formula  case  theory  remark  result
H_i near the SiO₂/Si₀.₇₅Ge₀.₂₅(110) interface, Si₀.₇₅Ge₀.₂₅ coherently strained to Si  0.4 Å from interface 1 in a-SiO₂, bonded to 1 Si for q = +1 and to 1 Si for q = -1  HISS  one site in one model; its rebonding leaves an atom further out short of a bond; the same calculation in HSE06 missed its lab check  thermodynamic charge-state transition energy (+1/-1) from the valence band top of Si₀.₇₅Ge₀.₂₅ 0.77 eV
a Si vacancy near the interface of HfO2/SiO2 on Si0.75Ge0.25(001) strained to Si  7.3 Å into the Si0.75Ge0.25 from interface 4, the lower (001) face of Si0.75Ge0.25 against SiO2, at a site bonded to 1 Ge + 3 Si  TASK  one site in one model; one charge is only metastable; a nearby site is lower; a lower state of another sort isn't counted; includes a wider rearrangement of the stack; the carrier is trapped on other atoms nearby; the same calculation in HSE06 missed its lab check  thermodynamic charge-state transition energy (+1/0) from the valence band top of Si₀.₇₅Ge₀.₂₅ -0.11 eV